{"formula": "Co4Al3Fe", "sg": "P4/mmm", "case": "+3% (100) biaxial strain, out-of-plane dimension fixed", "xc": "PW91", "theoretical band gap [eV]": 0.00}